Calculated properties

1. Sc4RuIn3 (P4/mmm): DFT-r2SCAN resistivity–mean free path product along the worst axis 27.0 ×10⁻¹⁶ Ω m²
2. Ca3B2N4 (Cmce): DFT-HSE06 calculated smallest direct band-gap energy E_g,dir 4.02 eV, bandgap calculated with spin–orbit coupling (SOC) 3.65 eV
3. Gd8CrTe13Cl (Cmc21): r2SCAN+rVV10 absolute value of the nuclear quadrupole coupling constant of chlorine 6.47 MHz, highest ν_NQR(Cl) 3.63 MHz
4. NbPdSe5 (Cmcm): r2SCAN+rVV10 calculated E_g 0.0 eV
5. GdRhIn2 (Cmcm): DFT-r2SCAN elastic constant C11 133 GPa, elastic constant C12 68.7 GPa, elastic constant C13 96.3 GPa, elastic constant C22 130 GPa, elastic constant C23 74.2 GPa, elastic constant C33 108 GPa
6. EuNpN3 (Imma): DFT-r2SCAN reflectance at a wavelength of 450 nm 36 %, reflectance at a wavelength of 550 nm 36 %, reflectance at a wavelength of 633 nm 34 %, reflectance at a wavelength of 650 nm 34 %
7. Nb3Cr3N (Fd-3m): DFT-r2SCAN Drude plasma energy ħΩ_p 1.85 eV, square root of the mean-square Fermi velocity 1.57 ×10⁵ m/s, resistivity–mean free path product (ρλ) 26.5 ×10⁻¹⁶ Ω m², spin polarization P of the electric current -3 %
8. C3H4N4Na2O7 (C2/c): r2SCAN+rVV10 hydrostatic pressure coefficient of the energy gap -40.5 meV/GPa, calculated bandgap volume deformation potential α_V 1.13 eV, calculated dE_g^dir/d ln V 1.09 eV, B 27.9 GPa
9. ScTiCoIr (F-43m): DFT-r2SCAN real permittivity ε′ at 633 nm 14, imaginary permittivity ε″ at 633 nm 22
10. RbTlBr4 (Pnna): r2SCAN+rVV10 calculated E_g^dir (with SOC) 2.01 eV
11. C11H8F7N2O3PS (Pc): r2SCAN+rVV10 energy above the ground-state hull 275 meV atom⁻¹, energy of cohesion 4.88 eV/atom, ρ_calc 2.02 g/cc
12. LiBaScSe3 (Cmcm): DFT-r2SCAN occupation n_5p per Ba atom 6.0, band center ε_5p − E_VBM of occupied Ba states -12.65 eV, occupation n_3d per Sc atom 1.6, occupation n_4p per Se atom 5.1, band center ε_4p − E_VBM of occupied Se states -1.92 eV
13. Rb2PdWS4 (Fddd): r2SCAN+rVV10 closest W–S contact distance 2.24 angstrom, closest Pd–S contact distance 2.42 angstrom, closest Rb–S contact distance 3.33 angstrom
14. CoRu3 (Pmmn): DFT-r2SCAN normalized volume derivative of the magnetic moment, (V/M)(dM/dV) 3.40, B 290 GPa
15. NaMn6(P3O10)(P2O7)2 (P21/m): r2SCAN+U average atomic basin volume of sodium from Bader analysis 10.3 Å³, average atomic basin volume of manganese from Bader analysis 10.4 Å³, average atomic basin volume of phosphorus from Bader analysis 2.8 Å³, average atomic basin volume of oxygen from Bader analysis 14.9 Å³
16. C8H10Br2N6O2Zn (P-1): r2SCAN+rVV10 mean atoms-in-molecules (AIM) charge on Zn 1.15 e, mean atoms-in-molecules (AIM) charge on C 0.90 e, mean atoms-in-molecules (AIM) charge on O -1.27 e, mean atoms-in-molecules (AIM) charge on N -1.33 e, mean atoms-in-molecules (AIM) charge on H 0.35 e, mean atoms-in-molecules (AIM) charge on Br -0.64 e
17. CoSi(BO3)2 (R-3): r2SCAN+U absolute value of the nuclear quadrupole coupling constant of oxygen 5.47 MHz, highest ν_NQR(O) 1.52 MHz
18. ordered Sr0.5Ca0.5F2 (I41/amd): DFT-r2SCAN CBM effective mass 0.55 m₀
19. SrCaZnSbAs (Cmc21): r2SCAN+rVV10 electron effective mass along [010] 0.16 m₀, a-axis electron effective mass 0.19 m₀, electron effective mass along c 0.21 m₀
20. Eu2Ta2O7 (Cmcm): DFT-r2SCAN total m_s (with SOC) 13.71 μB per formula unit
21. Sc2BiSe (R3m): DFT-r2SCAN elastic constant C11 116 GPa, elastic constant C12 39.7 GPa, elastic constant C13 48.5 GPa, elastic constant C33 142 GPa, elastic constant C44 48.9 GPa, elastic constant C14 -4.6 GPa
22. V12FeAl3 (Pmmm): DFT-r2SCAN mean atoms-in-molecules (AIM) charge on V 0.22 e, mean atoms-in-molecules (AIM) charge on Fe -1.38 e, mean atoms-in-molecules (AIM) charge on Al -0.41 e
23. YPdPb (P-62m): DFT-r2SCAN wavelength at the reflectance minimum 500 nm, reflectance at the dip 44 %
24. C12H10N2S6 (P-1): r2SCAN+rVV10 shifted to the HSE06 gap principal refractive index at 589 nm (39° from b) 1.67, principal refractive index at 589 nm (41° from a) 2.01, RI at 589 nm (33° from the c axis) 2.31
25. K3In3SnS8 (R-3m): r2SCAN+rVV10 CBM effective mass 0.47 m₀
26. K2SrTh2Mo6O24 (P-1): DFT-r2SCAN occupation n_4d per Mo atom 3.3, band center ε_4d − E_VBM of occupied Mo states -4.13 eV, occupation n_2p per O atom 4.8, band center ε_2p − E_VBM of occupied O states -2.30 eV
27. KHgRuBr6 (P312): r2SCAN+rVV10 m_e* in the ab plane 2.4 m₀, electron effective mass along c 7.9 m₀
28. NaCe2Br6 (P-31m): r2SCAN+U fully spin-polarised energy range at the top of the valence band 4.08 eV, opposite-spin conduction band edge above the CBM 0.47 eV
29. YAlWO6 (P-31c): DFT-r2SCAN shear modulus μ 80.8 GPa, elastic modulus (E) 209 GPa, Poisson ratio (ν) 0.30, ρ_calc 6.22 g/cc, B 165 GPa, universal anisotropy factor A_U 0.70
30. CsAcGeS4 (P21/m): r2SCAN+rVV10 CBM effective mass 0.79 m₀
31. CuMn(SeO4)2 (C2/m): r2SCAN+U Weiss temperature -53 K
32. Li2CoAgH6 (P-3m1): DFT-r2SCAN occupation n_3d per Co atom 8.0, band center ε_3d − E_VBM of occupied Co states -1.17 eV, occupation n_4d per Ag atom 9.9, band center ε_4d − E_VBM of occupied Ag states -3.16 eV, occupation n_1s per H atom 1.3, band center ε_1s − E_VBM of occupied H states -3.67 eV